{"formula": "Ruddlesden–Popper Ti₂Sr₃O₇", "sg": "I4/mmm", "xc": "PBEsol", "a-axis length [Å]": 3.890, "c [Å]": 20.25, "measured": "a = 3.899, c = 20.308 Å (Ruddlesden-Popper n=2)"}